{"formula": "KZrSnF7", "sg": "Cmcm", "xc": "derived from perturbation theory for the dielectric response (r²SCAN)", "greatest of the three principal refractive indices": 1.58, "max. principal BEC of Zr [e]": 5.06}
{"formula": "Ac2O2Te", "sg": "P-3m1", "xc": "r²SCAN+rVV10", "magnetization M [μB/atom]": 0.0}